DFT results

[r2SCAN] amorphous InGaZnO4 of low density (4.75 g/cm³), Ga atom (neighbours O at 1.85, 1.86, 1.86 and 1.88 Å; nearest metal Zn at 2.82 Å; 1.75 Å from the defect) at an O vacancy with one H 3.6 Å away (charge 0; as H on metal; the missing O was bonded to 1 In, 2 Ga and 1 Zn; the metals nearest to the vacant site are Ga at 1.8 Å, Zn at 2.7 Å, Ga at 3.0 Å, Ga at 3.4 Å and Ga at 3.7 Å) (remark: a learned potential made the glass; this form is never the stable one in HSE06): s-orbital spin population in the atom's PAW sphere = 0.002 electrons, np↑ − np↓ within the atomic PAW sphere = 0.001 electrons, d spin density integrated over the atom's PAW sphere = 0.001 electrons